First-principles data

r2SCAN+SOC predicts that Lu₃NbN₄ (space group Cmmm) (using the Sc₃NbN₄ cell parameters) has a computed band-gap energy of 0.00 eV. HSE06 hybrid DFT gives CsInS2 (space group I4/mcm) a computed band-gap energy of 3.24 eV. CAM-B3LYP+SOC predicts that CsAgPo (space group P4/nmm) has a computed band-gap energy of 2.37 eV. HSE06 hybrid DFT predicts that Ag₂CuSbTe₄ (space group I4̄2m) has a computed band-gap energy of 0.00 eV.